Relaxed structures from a DFT study of Mg on C's site next to a vacancy of C in C (Fd-3m)

They can include metastable forms, forms that only their symmetry keeps from distorting, and reference structures, such as a clean host or a free molecule. Many lattices were held, and may come from another functional. Learned potentials proposed many of the starting structures, and made any amorphous part.

A supercell with the defect (214 C and 1 Mg atoms, charge +1, net moment 3 μB), relaxed in HSE06:
215
Lattice="0 0 10.6793 0 -10.6793 0 10.6793 0 0" pbc="T T T"
C 4.005 -10.234 0.445
C 5.779 -8.451 0.448
C 0.445 -6.673 0.445
C 4.005 -6.671 0.448
C 7.562 -6.669 0.448
C 2.225 -4.894 0.445
C 5.781 -4.895 0.448
C 9.344 -4.895 0.445
C 0.442 -3.114 0.441
C 4.004 -3.115 0.445
C 2.224 -1.332 0.441
C 5.783 -1.335 0.446
C 7.549 -10.229 0.459
C 2.236 -8.443 0.452
C 9.34 -8.439 0.459
C 7.553 -3.126 0.452
C 0.534 -10.156 0.554
C 9.266 -1.424 0.554
C 3.117 -9.344 1.337
C 1.335 -7.561 1.337
C 4.892 -7.562 1.337
C 3.114 -5.783 1.335
C 6.672 -5.782 1.337
C 10.234 -5.782 1.336
C 1.334 -4.002 1.333
C 4.893 -4.004 1.335
C 8.454 -4.007 1.337
C 3.112 -2.224 1.333
C 6.671 -2.225 1.337
C 10.232 -2.227 1.341
C 1.337 -0.443 1.341
C 4.892 -0.444 1.336
C 6.657 -9.34 1.353
C 10.236 -9.339 1.35
C 8.45 -7.547 1.353
C 8.449 -0.447 1.351
C 2.239 -10.231 2.242
C 5.776 -10.234 2.234
C 9.344 -10.234 2.238
C 4.006 -8.452 2.228
C 7.561 -8.451 2.233
C 0.451 -8.438 2.244
C 2.227 -6.67 2.227
C 5.783 -6.673 2.227
C 9.344 -6.666 2.233
C 0.445 -4.894 2.224
C 4.004 -4.894 2.226
C 7.562 -4.896 2.228
C 2.224 -3.114 2.223
C 5.781 -3.116 2.227
C 9.341 -3.129 2.242
C 0.443 -1.333 2.231
C 4.004 -1.335 2.225
C 7.548 -1.34 2.245
C 1.338 -9.342 3.12
C 4.891 -9.342 3.119
C 8.452 -9.342 3.12
C 3.115 -7.563 3.114
C 6.672 -7.562 3.119
C 10.233 -7.557 3.122
C 1.335 -5.782 3.114
C 4.894 -5.784 3.115
C 8.452 -5.781 3.119
C 3.114 -4.004 3.113
C 6.673 -4.005 3.114
C 10.235 -4.009 3.119
C 1.335 -2.225 3.114
C 4.892 -2.226 3.114
C 8.452 -2.228 3.12
C 3.119 -0.446 3.119
C 6.667 -0.444 3.122
C 10.235 -0.445 3.118
C 0.446 -10.233 4.007
C 4.007 -10.233 4.007
C 7.562 -10.234 4.008
C 2.229 -8.451 4.008
C 5.784 -8.453 4.007
C 9.344 -8.452 4.008
C 0.447 -6.67 4.007
C 4.005 -6.674 4.006
C 7.563 -6.674 4.007
C 2.226 -4.894 4.004
C 5.784 -4.895 4.006
C 9.344 -4.896 4.007
C 0.446 -3.116 4.004
C 4.004 -3.116 4.004
C 7.561 -3.119 4.008
C 2.226 -1.336 4.004
C 5.78 -1.337 4.007
C 9.343 -1.336 4.007
C 3.12 -9.342 4.892
C 6.673 -9.343 4.895
C 10.235 -9.343 4.892
C 1.338 -7.561 4.891
C 4.895 -7.564 4.895
C 8.454 -7.563 4.895
C 3.116 -5.784 4.893
C 6.674 -5.785 4.895
C 10.235 -5.783 4.892
C 1.336 -4.006 4.892
C 4.894 -4.006 4.893
C 8.452 -4.01 4.892
C 3.116 -2.226 4.892
C 6.671 -2.228 4.891
C 10.235 -2.228 4.891
C 1.338 -0.445 4.891
C 4.893 -0.446 4.892
C 8.453 -0.446 4.892
C 2.233 -10.235 5.777
C 5.78 -10.234 5.78
C 9.344 -10.234 5.781
C 0.448 -8.452 5.779
C 4.007 -8.454 5.785
C 7.565 -8.455 5.785
C 2.227 -6.674 5.785
C 5.785 -6.675 5.786
C 9.344 -6.67 5.78
C 0.447 -4.898 5.78
C 4.006 -4.896 5.784
C 7.564 -4.897 5.785
C 2.228 -3.118 5.78
C 5.785 -3.117 5.785
C 9.346 -3.122 5.777
C 0.447 -1.337 5.779
C 4.008 -1.337 5.78
C 7.562 -1.337 5.779
C 1.352 -9.339 6.654
C 4.896 -9.344 6.674
C 8.456 -9.346 6.668
C 3.119 -7.563 6.672
C 6.676 -7.566 6.676
C 10.238 -7.55 6.657
C 1.338 -5.784 6.671
C 4.896 -5.786 6.673
C 8.454 -5.786 6.675
C 3.116 -4.006 6.672
C 6.673 -4.009 6.672
C 10.235 -4.014 6.666
C 1.338 -2.228 6.666
C 4.894 -2.228 6.671
C 8.449 -2.242 6.655
C 3.124 -0.445 6.665
C 6.66 -0.449 6.657
C 10.235 -0.445 6.661
C 0.451 -10.232 7.548
C 0.45 -3.132 7.546
C 2.242 -1.339 7.546
C 9.343 -1.34 7.549
C 4.007 -10.235 7.563
C 7.563 -10.236 7.558
C 2.229 -8.454 7.562
C 5.787 -8.456 7.566
C 9.346 -8.453 7.558
C 0.446 -6.672 7.562
C 4.007 -6.675 7.564
C 7.566 -6.677 7.566
C 2.228 -4.897 7.562
C 5.786 -4.897 7.564
C 9.345 -4.897 7.563
C 4.008 -3.118 7.562
C 7.565 -3.118 7.562
C 5.782 -1.336 7.562
C 10.313 -9.256 8.344
C 8.366 -0.523 8.345
C 1.346 -7.554 8.447
C 6.664 -2.236 8.447
C 10.239 -2.24 8.441
C 1.35 -0.45 8.441
C 3.117 -9.345 8.454
C 6.675 -9.347 8.457
C 4.895 -7.565 8.454
C 8.457 -7.565 8.458
C 3.118 -5.784 8.451
C 6.675 -5.785 8.454
C 10.235 -5.785 8.454
C 1.338 -4.01 8.451
C 4.894 -4.008 8.451
C 8.455 -4.007 8.454
C 3.12 -2.228 8.451
C 4.894 -0.445 8.454
C 2.229 -10.238 9.344
C 5.784 -10.234 9.344
C 0.443 -8.452 9.345
C 4.006 -8.454 9.344
C 2.229 -6.671 9.346
C 5.779 -6.669 9.345
C 9.344 -6.674 9.344
C 0.446 -4.896 9.343
C 4.007 -4.897 9.345
C 7.564 -4.896 9.344
C 2.24 -3.129 9.342
C 5.781 -3.119 9.346
C 9.348 -3.119 9.344
C 0.547 -1.437 9.251
C 4.006 -1.336 9.343
C 7.562 -1.333 9.345
C 7.559 -8.449 9.35
Mg 9.79 0 9.79
C 1.337 -9.347 10.234
C 4.893 -9.344 10.235
C 3.119 -7.56 10.232
C 10.231 -7.561 10.234
C 6.66 -7.55 10.237
C 1.336 -5.784 10.234
C 4.893 -5.783 10.234
C 8.454 -5.783 10.235
C 3.12 -4.01 10.233
C 6.67 -4.009 10.232
C 10.235 -4.005 10.234
C 1.341 -2.231 10.228
C 4.894 -2.225 10.234
C 8.456 -2.228 10.234
C 3.115 -0.446 10.234
C 6.671 -0.441 10.234
C 8.352 -9.242 10.328
